zinc blende aluminium arsenide(110) [F-43m], d_slab = 16.1 Å by PBEsol+D3(BJ) -> ionization energy 5.33 eV; vs observed: AlAs (F-43m): ionisation energy = 6 eV
vacancy-ordered double perovskite rubidium hexachlorohafnate(111), d_slab = 17.5 Å by DFT (r2SCAN) -> ionization energy 7.22 eV
Hf₄ZrS₈Te₂, nanosheet by DFT (r2SCAN) -> ionization energy 5.35 eV
InAl₄Sb₅(100) [I-4], d_slab = 14.8 Å by HISS+SOC -> ionization energy 5.05 eV
SrCaTi2O6 [I-42m], (100) surface, 10.8 Å film by DFT (LDA) -> ionization energy 6.58 eV
Mg₂Cd₃S₅(100) [I-4m2], d_slab = 6.1 Å by DFT (r2SCAN) -> ionization energy 6.08 eV
Pt₃TiTeSe₇ [Cm], nanosheet, N = 2 layers by HSE06+D3(BJ) (remark: doubtful) -> ionization energy 5.76 eV
antimony(III) sulfide [P2₁/m], nanosheet, layer count 1 by HSE06+D3(BJ) -> ionization energy 5.43 eV